Computed values

Calculations on NiLaCa2Sr in P4/mmm, #123 with DFT (r2SCAN) yield a density of states N(E) averaged over approximately EF ± 0.4 eV of 0.862 states/eV per atom.

With MS2, we obtain for AlTa3C2 MAX phase a density of states N(E) averaged over approximately EF ± 0.4 eV of 0.183 states/eV per atom.

With DFT (PBEsol), we obtain for a neutral vacancy on the Sn sublattice (V_Sn) (7-fold site) in Sn2Au3Sr in P-1, #2 (supercell size: 24 atoms) a density of states N(E) averaged over approximately EF ± 0.4 eV of 0.353 states/eV per atom.

With HSE12, we obtain for P substituting for Se (3-fold site) in LaRh6Se8 in R-3 (1 in 16) a density of states N(E) averaged over approximately EF ± 0.4 eV of 0.306 states/eV per atom.

With DFT (r2SCAN), we obtain for a Cr-on-Ti substitution (Cr_Ti) in AlTi2N MAX phase (sublattice concentration 1/16) a density of states N(E) averaged over approximately EF ± 0.4 eV of 0.418 states/eV per atom, an electron spin polarization in an energy window around EF of -1.02 %, a net spin magnetic moment per cell of 1.496 Bohr magnetons and a maximum atom-resolved spin moment of 2.161 Bohr magnetons.

With DFT (PBEsol), we obtain for a Ti-on-Zr substitution (Ti_Zr) (site 1 of 3) in Ga2Zr5C3 in C2/m, #12 (sublattice concentration 1/15) (remark: doubtful: it relaxed to a cell whose proportions differ from the given one's by over 8%) a density of states N(E) averaged over approximately EF ± 0.4 eV of 0.349 states/eV per atom.

Calculations on Zn3Pt4Ta in P4/mmm, #123 with OFR2 yield a density of states N(E) averaged over approximately EF ± 0.4 eV of 0.341 states/eV per atom.

Calculations on Ir substituting for Nb in a sheet of PdNb2Te6 (1 in 6) with rev-vdW-DF2 yield a density of states N(E) averaged over approximately EF ± 0.4 eV of 0.341 states/eV per atom.

With r2SCAN+rVV10, we obtain for a Ni-on-Cu substitution (Ni_Cu) (8-fold site) in Cu4Ag5 in I4/mmm, #139 (12.5% Ni-doped) a density of states N(E) averaged over approximately EF ± 0.4 eV of 0.320 states/eV per atom.

Calculations on neutral Co on the Pt site (Co_Pt) (site 1 of 5) in Pt14CoMo in P4/mmm, #123 (supercell size: 32 atoms) with DFT (PBEsol) yield a density of states N(E) averaged over approximately EF ± 0.4 eV of 1.212 states/eV per atom, an electron spin polarization in an energy window around EF of -18.60 %, a net spin magnetic moment per cell of 9.702 Bohr magnetons and a maximum atom-resolved spin moment of 2.119 Bohr magnetons.

Calculations on neutral Mg on the Sc site (Mg_Sc) (13-fold site) in CuSc4Mg3 in P4/mmm, #123 (supercell size: 32 atoms) with HSEsol yield a density of states N(E) averaged over approximately EF ± 0.4 eV of 0.646 states/eV per atom.

With hybrid DFT (HSE06), we obtain for OsThSi3 in I4mm, #107 a density of states N(E) averaged over approximately EF ± 0.4 eV of 0.271 states/eV per atom.